Simulation summary

amorphous W2N (a-W2N), melt-quenched, atoms at rest by r²SCAN + Kubo-Greenwood on PBEsol geometries (remark: this method missed its lab check on glasses; a learned potential made the glass) -> residual resistivity 189 μΩ cm
gas-phase reaction Ti(C5Me5)(OMe)3 + NH3 → Ti(C5Me5)(NH2)(OMe)2 + MeOH by transition-state theory on PBE0-D3(BJ) (remark: not checked against measurements; the saddle lies below the separated products; the barrier from the reactants' complex may be much higher) -> log10 of the rate per molecule in s⁻¹ under 100 Pa of the co-reactant (200 °C) -5.1, log10 of the rate per molecule in s⁻¹ under 100 Pa of the co-reactant (300 °C) -3.9, log10 of the rate per molecule in s⁻¹ under 100 Pa of the co-reactant (400 °C) -2.9
amorphous In-Ga-Zn-O (In:Ga:Zn = 3:1:1), In atom (bonded to 5 O; to 6 O without the defect; 2.37 Å from the defect) at an O vacancy (charge +2; the missing O was bonded to 4 In; nearest metals In at 2.3 Å, In at 2.4 Å, In at 2.5 Å, In at 2.6 Å and In at 3.6 Å) by DFT-r2SCAN (remark: such values missed their lab check, which had only other elements; a learned potential made the glass) -> quadrupole coupling C_Q of ¹¹⁵In -337 MHz, field-gradient asymmetry η 0.78
L12 TaIr3 [Pm-3m] by r²SCAN with spin–orbit coupling (remark: not checked against measurements) -> squared Drude plasma energy 25.5 eV²
amorphous In-Ga-Zn-O (In:Ga:Zn = 3:1:2), O atom (bonded to 2 In and 2 Zn at 1.94 to 2.32 Å), defect-free, quenched sample 7 by r²SCAN with semicore states (remark: such values missed their lab check; a learned potential made the glass) -> quadrupole coupling C_Q of ¹⁷O 2.71 MHz
gaseous B(PH3), name: (phosphine)boron by ωB97M-V//ωB97X-D3(BJ) (remark: not checked against measurements; a ground state's spin is unsure) -> vertical ionization energy 6.96 eV, adiabatic ionization energy 6.70 eV, vertical electron affinity 0.35 eV, adiabatic electron affinity 0.71 eV
O vacancy with added H near the interface of orthorhombic Hf0.5Zr0.5O2(100) on amorphous SiO2, 0.3 Å into the orthorhombic Hf0.5Zr0.5O2 from interface 1 by DFT-HSE06 (remark: one site in one model) -> net spin moment (charge state -1) 0.00 μB, length of the H atom's shortest bond, to Si (charge state -1) 1.572 Å, intrinsic atomic orbital (IAO) charge of the H atom (charge state -1) -0.16 e
the reaction Al(C2H5)Br* → Al(C2H5)* + Br* on Al-terminated γ-TiAl(110) by optB88-vdW//rev-vdW-DF2 (remark: the same calculation in rev-vdW-DF2 missed its lab check; the top lies below the separated reactants or products) -> activation barrier from the adsorbed reactant 0.09 eV
iridium [Fm-3m], randomly distributed H interstitials, 5.8 per 100 lattice sites by DFT-PBEsol -> root-mean-square displacement of the atoms from their lattice sites 0.03 Å, largest principal strain against the perfect crystal at equal volume (in any cell, uncertain by up to 2 points) 0.1 %, mean number of Ir neighbors of an interstitial 6
interstitial C at the Σ5 (310)[001] symmetric tilt grain boundary in θ-CuAl2, one solute atom per 0.91 nm² by RPBE (remark: not checked against measurements) -> segregation energy from an interstitial site in bulk CuAl2 (negative if bound) (most stable site) -0.24 eV
(3 NH2 + 1 NH3) per 4 top Al atoms on AlN(0001), reaction Ru(acac)2(CO)2 → Ru(acac)2(CO)* + CO (Ru(acac)2(CO)2 = bis(acetylacetonato)dicarbonylruthenium), 1.00 nm² cell by rev-vdW-DF2//r²SCAN+rVV10 (remark: not checked against measurements; the polar slab has an unscreened field) -> reaction energy (from the separated reactants to the adsorbed products) 0.33 eV, reaction energy (from the separated reactants to the separated products) 0.54 eV, desorption energy of the gaseous product 0.20 eV
O_i in low-density a-InGaZnO4 (ρ = 4.75 g/cm³), at a site where it rests at charge 0 as a peroxide ion, with O bonded to Zn at 2.01 Å, In at 2.25 Å, and O bonded to Ga at 1.90 Å, In at 2.27 Å, Fermi level at the conduction band minimum, against ½O2 by DFT-r2SCAN (remark: a learned potential made the glass; not checked against measurements, and a related check on crystals missed; a single hole may be bound too weakly; one site in one model; includes a lasting rearrangement of the glass; a lower form of another sort isn't counted) -> formation energy (charge -1) -0.10 eV